Simulation summary

With r²SCAN, we obtain for NbRh4Ga3 (P21/m) a bulk modulus K of 216 GPa.
Calculations on Ba2SrH4(CN2) (P4/mbm) with r²SCAN yield a bulk modulus K of 42 GPa.